Computed values

## honeycomb IrNa2O3
DFT-PBE results
total magnetic moment per atom: 0.17 μB per atom

## WVSSe3 (P3m1), with the lattice vectors of NbWSSe3
DFT (LDA) results
total magnetic moment per atom: 0.11 μB per atom

## AgCo2Sn (F-43m)
RPBE results
total magnetic moment per atom: 0.75 μB per atom

## NiFeMn (I4mm), +1.5% equibiaxial strain in (001)
revTPSS results
remark: doubtful: the cells may be in different spin or electronic states, so their differences needn't come from the stated change
total magnetic moment per atom: 0.17 μB per atom